Calculated properties

We ran r2SCAN+D3(BJ) on PdPt2TeS4Se in P1 and found that its mean nearest-neighbour (NN) distance of palladium for a coordination number of 6 is 2.472 Å.